Computed values

CsRbBr2F2 (space group Cmcm) by HSE -> E_f -1.87 eV atom⁻¹
ferroelectric LiTaO3 (space group R3c), Bi substituting for Li, 25% Bi by r²SCAN -> lattice constant a 5.218 Å, lattice constant c 14.43 Å, mean dopant–neighbour distance over the 6 closest atoms 2.610 Å, relative change in mean atomic volume 7.881 %
TiCr2 (space group Fd-3m), Na substitutional on Ti, substitution level 1/8 by HSE -> DOS near E_F (about ±0.4 eV) 0.643 states/eV per atom
Zr8N2O3 (space group C2/m), Bi substitutional on Zr (next to 1 N and 3 O), substitution level 1/16 by r²SCAN -> lattice constant a 10.57 Å, lattice parameter b 6.476 Å, lattice constant c 5.762 Å, mean dopant–neighbour distance over the 4 closest atoms 2.727 Å, relative change in mean atomic volume 2.075 %